compound & symmetry & method & span between the two doping limits [eV] \\
\hline
triclinic NaLi$_{2}$Mg$_{6}$Ga$_{3}$Te$_{12}$ & No. 1 & derived from HSE06, and from the study of doping limits (r2SCAN+rVV10, against HSE06's band edges) & 0.18 \\
orthorhombic SrLaInSeS$_{3}$ & No. 62 & derived from HSE06, and from the study of doping limits (r2SCAN+rVV10, against HSE06's band edges) & 0.64 \\
monoclinic Li$_{2}$MgSnSe$_{4}$ & No. 10 & derived from HSE06, and from the study of doping limits (r2SCAN+rVV10, against HSE06's band edges) & 0.17 \\
monoclinic Cu$_{4}$Al$_{4}$Si$_{7}$Se$_{18}$ & No. 5 & derived from HSE06, and from the study of doping limits (r2SCAN+rVV10, against HSE06's band edges) & 0.76 \\
hexagonal Lu$_{3}$CuGeS$_{7}$ & No. 173 & derived from HSE06, and from the study of doping limits (r2SCAN, against HSE06's band edges) & 1.02 \\
orthorhombic Zn$_{2}$PtO$_{4}$ & No. 74 & derived from HSE06, and from the study of doping limits (r2SCAN, against HSE06's band edges) & 1.21 \\
MgLi$_2$SiTe$_3$Se & Pc & derived from HSE06, and from the study of doping limits (r2SCAN, against HSE06's band edges) & 0.74 \\
triclinic Ag$_{5}$InGa$_{24}$Se$_{40}$ & No. 1 & derived from HSE06, and from the study of doping limits (r2SCAN+rVV10, against HSE06's band edges) & 0.59 \\
triclinic HgAl$_{2}$TeSe$_{3}$ & No. 1 & derived from HSE06, and from the study of doping limits (r2SCAN+rVV10, against HSE06's band edges) & 1.20 \\
monoclinic NaMg$_{2}$GaTe$_{4}$ & No. 12 & derived from HSE06, and from the study of doping limits (r2SCAN+rVV10, against HSE06's band edges) & 0.18 \\
Mg5InAl9Te20 & I-4 & derived from HSE06, and from the study of doping limits (r2SCAN+rVV10, against HSE06's band edges) & 0.91 \\
cubic Zn$_{3}$BeTe$_{4}$ & No. 215 & derived from HSE06, and from the study of doping limits (r2SCAN+rVV10, against HSE06's band edges) & 2.41 \\